formula & case & theory & shortest In–C bond length [Å] & length of the longest indium–carbon bond [Å] & In–O(surf) bond length [Å] & height along the surface normal, measured from the adsorbate-free slab's topmost heavy atom [Å] \\
\hline
Si(100)(2×1) with 0.5 ML OH and 0.5 ML H paired on each dimer, with OH confined to one side of the row & In atom (bonded to 3 C, and to O of the surface) of intact adsorbed InMe3, surface coverage 0.85 nm⁻² & r2SCAN+rVV10 & 2.17 & 2.20 & 2.36 & 1.9 \\
(101) surface of α-cristobalite SiO₂ with a single-silanol density of 4.9 nm⁻² & In atom (bonded to 3 C, and to O of the surface) of intact adsorbed InMe3, surface coverage 0.61 nm⁻² & r2SCAN+rVV10 & 2.17 & 2.19 & 2.46 & 1.8 \\